DFT results

r²SCAN gives BaGaSbO5 (space group C2/c) a Sb 5s electron count per atom (filled states) of 0.7, an occupied Sb 5s band center relative to the valence band maximum of -7.98 eV, a Sb 5p electron count per atom (filled states) of 1.1, an occupied Sb 5p band center relative to the valence band maximum of -4.48 eV, an O 2p electron count per atom (filled states) of 5.1 and an occupied O 2p band center relative to the valence band maximum of -1.90 eV. r²SCAN+rVV10 predicts that Ba2Zn2Bi3 (space group Cmcm) has a Bi 6p electron count per atom (filled states) of 4.3 and a Bi 6p-band center vs. E$_{F}$ (occupied states) of -2.35 eV. r²SCAN predicts that KRaEuWO6 (space group F-43m) has a W 5d electron count per atom (filled states) of 3.0, an occupied W 5d band center relative to the valence band maximum of -4.19 eV, an O 2p electron count per atom (filled states) of 5.0 and an occupied O 2p band center relative to the valence band maximum of -2.20 eV. r²SCAN gives Cs2HgZn3F12 (space group C2/m) a Cs 5p electron count per atom (filled states) of 6.0, a Cs 5p-band center vs. E$_{F}$ (occupied states) of -5.45 eV, a Hg 5d electron count per atom (filled states) of 9.6, a Hg 5d-band center vs. E$_{F}$ (occupied states) of -5.12 eV, a Zn 3d electron count per atom (filled states) of 9.8 and a Zn 3d-band center vs. E$_{F}$ (occupied states) of -3.79 eV.